Computed values

Task: estimate the optB88-vdW on rev-vdW-DF2 geometries result for an ordered monolayer of the carboxylic acid C19H38O2 (R-COOH → RCOO* + H*, R = octadecyl, H* on a surface anion) on pristine (10-10) face of GaN (remark: this kind of calculation missed its lab check).
Answer: molecular areal density of lowest energy per molecule (candidates 2.43, 3.04 and 4.06) 3.04 molecules/nm²